At the DD-PBE0 on HSE06 geometries level, C substituting for O (CO) in B1 MgO (charge 0, spin 1, about D3d symmetry, nucleus: O with 6 Mg at 2.10 Å, 5.95 Å from the atom with the most spin, mean of 6 alike) shows an isotropic part of the ¹⁷O hyperfine tensor of -0.23 MHz, an electron–nuclear dipolar coupling constant T for ¹⁷O (A∥ = A_iso + 2T) of -0.15 MHz, a quadrupolar coupling constant χ of oxygen-17 of -0.01 MHz and a net spin within the atom's Voronoi cell of 0.001 electrons.
At the r²SCAN-D4/SMD//B3LYP-D4 with no outer waters and a literature proton hydration energy level, the aqueous half-reaction [Co(C3H4N2)(H2O)5]³⁺ + e⁻ ⇌ [Co(C3H4N2)(H2O)5]²⁺ (ligand, in any protonation state: imidazole) (remark: the same calculation in ωB97M-V/SMD missed its lab check; the method's mean absolute error on like measurements is 0.26 V; a ligand is largely a radical, so the oxidation state is only formal; a species may have a lower form) shows a standard redox potential (vs. SHE) of 2.07 V.
According to r²SCAN+rVV10, the reaction OH* + HCOOH → O2CH* + H2O on amorphous Al₂O₃ film surface with an areal OH density of 7.2/nm² (simulation cell cross-section 1.11 nm²) (remark: not checked against measurements; one patch of a glass that a learned potential made; other bonds change too; the slab has a lower form) has a reaction energy between isolated reactants and isolated products of -0.17 eV and an E_des of the gaseous product of 1.17 eV.
According to transition-state theory on optB88-vdW//r²SCAN+rVV10, the reaction SiMe2(nOct)(NMe2) → SiMe2(nOct)* + NMe2* (SiMe2(nOct)(NMe2) = (dimethylamino)dimethyl(octyl)silane) on clean Cu(111) (10 Pa gas pressure, 1.48 nm² cell) (remark: r2SCAN+rVV10 missed its lab check on sticking probabilities; crowded by its periodic images; with estimated vibrations) has a log10 of the surface reaction rate constant relative to the adsorbed state, k in s⁻¹, T = 250 °C of -5.7.
At the RPBE level, diffusion of the pair of substitutional S and a vacancy on Al sites along the Σ3 (111)[1-10] symmetric tilt grain boundary in CsCl-type IrAl (remark: not checked against measurements) shows a ΔE_m ([11̄0]) of 1.07 eV, a ΔE_m ([112̄]) of 1.07 eV, a migration barrier along the easiest direction, referenced to bulk of -0.83 eV and a migration barrier in the easiest direction minus the bulk's, plus the segregation energy of -0.74 eV.
According to rev-vdW-DF2, the conversion of Mo(NH₂)F* and H* to Mo(NH₂)* and HF* on the mixed Mo–N termination of β-Mo₂N(001) (remark: the saddle is only one stage's, and another may be higher; DFT didn't follow the whole path) has a d(Mo–F) at the transition state for the bond being cleaved of 3.58 Å, a TS F···H distance (bond formation) of 0.97 Å, a magnitude of the imaginary frequency at the transition state in the rigid-slab approximation of 40 cm^-1, a total net Bader charge of the adsorbed species in the TS geometry of -0.19 e and a zero-point energy contribution to the forward activation barrier of 0.08 eV.
According to r2SCAN, a vacancy–C defect pair (VSi–CSi) in zinc blende Si₀.₅Ge₀.₅ (F4̄3m) (ordered compound, not a random alloy, M_tot(q = 0) = 0 μB, M_tot(q = -1) = 1 μB) (remark: the same atoms are lower as another defect; the spin is unsure; such values missed their lab check) has an energy released on relaxing charge state 0 from the equilibrium geometry of charge state -1 to its own of 0.12 eV, a Huang-Rhys parameter for charge state 0, from the relaxed geometry of charge state -1 of 12, an effective harmonic phonon energy of the q = 0 potential energy curve in the 0/-1 configuration coordinate diagram of 10 meV, an energy released on relaxing charge state -1 from the equilibrium geometry of charge state 0 to its own of 0.08 eV, a Huang-Rhys parameter for charge state -1, from the relaxed geometry of charge state 0 of 11 and an effective harmonic phonon energy of the q = -1 potential energy curve in the 0/-1 configuration coordinate diagram of 7 meV.
At the r²SCAN on r²SCAN+rVV10 geometries level, an F atom (bonded to Si of the surface; one of 2 alike) of reacted F2 (split into 2 × F (on Si)) on bare CoSi2(111), ending in a Si-Co-Si trilayer (coverage 0.91 per nm²) (remark: other products may be lower) shows a net Bader charge of the fluorine atom in the ground state of -0.85 e, an atoms-in-molecules (AIM) charge on F with the core vacancy present and its charge counted of -0.08 e and a core-hole-induced increase in the adsorbate's Bader electron count (overestimates CT) of 0.25.
At the harmonic transition-state theory on rev-vdW-DF2 level, BHBr* → BBr* + H* on Mo(321) (remark: this method missed its lab check on barriers; the barrier may be too low, as DFT didn't follow the whole path) shows a log10 of the forward rate constant in s⁻¹ at 200 °C of 9.0, a log10 of the forward rate constant in s⁻¹ at 300 °C of 9.7, a log10 of the forward rate constant in s⁻¹ at 400 °C of 10.2 and a log10 of the reverse rate constant in s⁻¹ at 300 °C, per site at unit coverages of 3.3.
According to binary-encounter-Bethe (BEB) theory on Hartree-Fock orbitals with an ωB97M-V threshold, gaseous RuMeCl3 (name: trichloro(methyl)ruthenium) (remark: not checked against measurements; Hartree-Fock's electronic state may differ from DFT's; a ground state's spin is unsure) has an electron-impact ionisation rate coefficient for Maxwellian electrons at kT = 2 eV of 4.1e-16 m³/s, an electron-impact ionisation rate coefficient for Maxwellian electrons at kT = 3 eV of 3.3e-15 m³/s, an electron-impact ionisation rate coefficient for Maxwellian electrons at kT = 5 eV of 2.1e-14 m³/s and an electron-impact ionisation rate coefficient for Maxwellian electrons at kT = 10 eV of 1.1e-13 m³/s.
At the r2SCAN level, an O atom (bonded to 2 Ga and 1 Zn; 3.44 Å from the defect) at an O vacancy holding two H (charge +2; as one H on metal and a hydroxyl; the missing O was bonded to 2 Ga and 1 Zn; nearest metals Ga at 1.4 Å, Zn at 1.9 Å, Ga at 2.3 Å, Zn at 3.6 Å and Zn at 3.6 Å) in amorphous oxide of Ga and Zn in the atomic ratio 1:5 (remark: not checked against measurements; a learned potential made the glass; includes a lasting rearrangement of the glass; without the cell's charged background, about 0.2 eV higher per unit of positive charge; with the core hole its sign may differ) shows an O 1s binding energy shift without final-state effects, relative to the O average in the defect-free film of 0.11 eV and an initial-state O 1s core-level shift (CLS) from the same atom's binding energy in the pristine structure of 0.09 eV.
According to r²SCAN+rVV10, AlCl3 adsorbed on hydroxylated β-Ga2O3(010), with 5.8 terminal OH and 5.8 bridging OH per nm² (coverage 0.73 per nm², reacted: split into AlCl2 (on O) and Cl (on Ga), 1 Al-Cl bond opened) (remark: not checked against measurements; counts from the monomer, though the vapour can be largely dimers; other products may be lower) has a reactive adsorption energy relative to the gas-phase molecule (negative = exothermic) of -3.16 eV.